Within rev-vdW-DF2, atomic Ta adsorbed on Si-terminated TaSi2(10-12) precovered with 5.2 Cl per nm² (1.53 nm² cell) (remark: this method missed its lab check on clean surfaces; the surface itself rearranges) is found to have a ΔE_form vs. Ta(s) of 1.49 eV and a change in E_ads with respect to the pristine surface (positive = less strongly bound) of 0.57 eV.
The La-Ti pair (La_Hf–Ti_Hf) in ordered Hf0.5Zr0.5O2 (space group Pc) (ordered alloy, ground-state structure in each charge state) was studied in r²SCAN (remark: the pair may not be bound; not checked against measurements), where its (2−/−) CTL above the VBM equals 3.56 eV, its ∂(ε(-1/-2) − E_VBM)/∂P equals 19 meV/GPa and its shift per unit pressure of the (-1/-2) trap depth measured from the conduction band edge, EC − ET equals -6 meV/GPa.
the gas-phase reaction of Rh(C2H4)2(acac) with SiH2Cl2 to give Rh(SiH2Cl)(C2H4)2(acac)Cl (acac: acetylacetonate) was studied in transition-state theory with Eckart tunneling on PW6B95-D3(BJ)//ωB97X-D3(BJ) (remark: the same calculation in ωB97M-V missed its lab check on rates; part of the path wasn't followed, so the barrier may be higher; may be far slower at low pressure), where its log₁₀ of the rate coefficient in cm³ molecule⁻¹ s⁻¹ at 100 °C in the high-pressure limit equals -24.9, its log₁₀ of the rate coefficient in cm³ molecule⁻¹ s⁻¹ at 200 °C in the high-pressure limit equals -22.9, its log₁₀ of the rate coefficient in cm³ molecule⁻¹ s⁻¹ at 300 °C in the high-pressure limit equals -21.6 and its log₁₀ of the rate coefficient in cm³ molecule⁻¹ s⁻¹ at 400 °C in the high-pressure limit equals -20.6.
The etch step (*N)2(*NH)SiF + HF(g) → (*N)2SiF2···*NH2 (HF adding across the Si-N back bond (to *NH)) on amorphous Si3N4 with 4.3 F and 4.3 NH per nm² (at the Si that starts bonded to F at 1.59, N at 1.69, N at 1.80 and N at 1.84 Å, 1.16 nm² cell) was studied in rev-vdW-DF2//r2SCAN+rVV10 (remark: r2SCAN+rVV10 missed its lab check on barriers; its edge-sharing tetrahedra may be unusually reactive; one patch of a glass that a learned potential made; one site of one small amorphous model; other bonds change too; the surface is metastable, as it has a lower form), where its reverse activation barrier equals 3.86 eV.
Within PBEsol, a (650) slab of Rh (space group Fm-3m) (off-cut from (110), not reconstructed) (remark: not checked against measurements) is found to have a surface energy σ of 2.95 J/m2.
A surface Al atom (bonded to F and 4 O, and to O of the adsorbate; 1.8 Å below the adsorbate-free surface's top heavy atom) beside intact adsorbed W(CO)6 on amorphous Al2O3 bearing 7.2 fluorine atoms per square nanometer (adsorption density 0.90 nm⁻²) was studied in r2SCAN ΔSCF on r2SCAN+rVV10 geometries (remark: its lab check passed, but had no case like this; one small patch, and a learned potential made the glass; the surface is metastable, as it has a lower form), where its binding energy offset of the aluminum 2p3/2 photoemission peak from the substrate's own peak equals 0.76 eV, its Al 2p3/2 XPS shift due to initial-state effects, measured from the substrate's own peak equals 0.73 eV and its final-state term of ΔEB(Al 2p3/2) relative to the substrate peak equals 0.03 eV.
Ti(N(CH3)2)4 adsorbed on Si-terminated C54-TiSi2(111) precovered with 13.2 H per nm² (cell cross-section 1.82 nm^2) was studied in r2SCAN+rVV10//rev-vdW-DF2 (remark: the same calculation in rev-vdW-DF2 missed its lab check on clean surfaces; the surface itself rearranges; the layer rearranges into a lower form than its reference; the layer has a lower arrangement that the search missed; the search may have missed a lower arrangement of the layer; may include a further rebuilding of the surface), where its ΔE_ads (negative for stable adsorption) equals -1.69 eV.
Within binary-encounter-Bethe (BEB) theory on G0W0 levels//ωB97X-D3(BJ), gaseous Ga(SiH3)3 (name: tris(silyl)gallium) (remark: not checked against measurements) is found to have a total electron ionization cross section at 70 eV of 17.8 Å², a total electron ionization cross section at 100 eV of 16.5 Å², a total electron ionization cross section at 200 eV of 12.3 Å², a total electron ionization cross section at 500 eV of 7.02 Å² and a total electron ionization cross section at 1000 eV of 4.26 Å².